Calculations on the CH3NH adsorbate on the N/Ti-terminated TiN(100) facet with rev-vdW-DF2 yield a shortest N-Ti distance (adsorbate N, surface Ti) of 1.95 Å, a longest intra-adsorbate C-H bond length of 1.11 Å, an intramolecular C–N bond length of the adsorbed species of 1.45 Å and an intramolecular N–H bond length of the adsorbed species of 1.02 Å.